Calculated properties

formula; functional; remark; segregation energy relative to the most stable site in bulk Ru (negative = favourable) [eV]
hydrogen diffusion along the (10-13)[1-210] symmetric tilt grain boundary in hexagonal close-packed ruthenium; RPBE; the same calculation in r2SCAN missed its lab check; -0.22